- MnFe3Co [Cm]: MEAM (force field) wavenumber of the lowest-lying optical phonon at the Brillouin zone centre (negative if imaginary) 86.49 cm^-1
- La3In4Ge [I4/mcm], neutral indium vacancy, 32-atom cell, μ_i = μ_i(pure element): HSE06 (remark: doubtful: it includes the strain energy of another functional's geometry) formation energy E_f 1.39 eV
- Co2HfSi2 [I4/mmm]: PBEsol cell parameter a 3.689 Å, c-axis length 9.531 Å
- Hf4VC5(001) [I4/mmm], slab thickness = 11.2 Å: vdW-DF3-opt2 density of states within about 0.2 eV of the Fermi energy 0.284 states/eV per atom